First-principles data

formula & space group & case & functional & remark & result & experiment \\
\hline
1T-manganese ditelluride & - & - & vdW-DF-cx & - & C12 19.40 GPa; C13 32.75 GPa; C33 55.25 GPa; C44 16.35 GPa; highest spin moment of any atom 3.413 μB; isotropic Poisson ratio (VRH) 0.318 & MnTe2 (pyrite, Pa-3): ordered moment = 5 μB (for Mn) \\
MgHg5S2Te4 & P3m1 & -1.2% biaxial strain in the (0001) plane & r2SCAN & - & strain along the (0001) plane normal 1.000 % & - \\
Nb2WSi3C6 & P3m1 & -1% uniaxial strain along [1-100] & PBEsol & - & volume 11.8 Å³/atom & - \\
C18H12N2O2 & C2 & - & HSE06+D3(BJ) & - & computed minimum direct band gap 3.779 eV & - \\
tetragonal NbIr$_{2}$Al$_{3}$ & P4/mmm, No. 123 & - & LDA & - & formation energy -0.72 eV atom⁻¹ & - \\
trigonal Mo$_{4}$S$_{5}$Se$_{2}$Te & P3m1, No. 156 & - & rev-vdW-DF2 & - & formation energy -0.82 eV atom⁻¹ & - \\
trigonal SnGeS$_{3}$ & P$\bar{3}$1m, No. 162 & - & PBEsol+SOC & - & density of states within about 0.2 eV of the Fermi energy 0.459 states/eV per atom & - \\
tetragonal CSi$_{7}$ & P$\bar{4}$m2, No. 115 & - & r2SCAN & - & volume 17.4 Å³/atom & - \\
cubic barium titanate (BaTiO$_{3}$) & Pm$\bar{3}$m, No. 221 & lattice parameters set to BaTaO$_{3}$ values & r2SCAN & - & mean NN distance 2.218 Å; mean bond length between the Ti site and its 6 nearest neighbours 2.048 Å & - \\
tetragonal Fe$_{5}$CoNi$_{2}$ & I4/mmm, No. 139 & (001)-plane biaxial strain: +1% & r2SCAN & - & net magnetic moment μ 2.11 μB/atom & - \\
Li7Cu & Cmmm & - & HISS & - & volume 18.6 Å³/atom & - \\
Hg₄SSeTe₂ & I-4 & ε_biax = +1.6% in the (100) plane & Stillinger-Weber (force field) & - & volume 30.3 Å³/atom & - \\
trigonal CsInBiH & P3m1, No. 156 & - & BLYP & without LO-TO splitting & highest Γ-point phonon frequency 1235 cm-1 & - \\
monoclinic Sc$_{4}$SiGeSe$_{2}$ & P2/m, No. 10 & - & r2SCAN & - & formation energy -1.38 eV atom⁻¹ & - \\
rhombohedral MgVN$_{2}$ & R$\bar{3}$m, No. 166 & spin-unpolarized & v2-sregTM & - & density of states within about 0.4 eV of the Fermi energy 0.492 states/eV per atom & - \\
C12F8N4S2 & C2/m & at 1.5 GPa & MACE-MPA-0+D3(BJ) (machine-learned potential) & - & volume 13.3 Å³/atom & - \\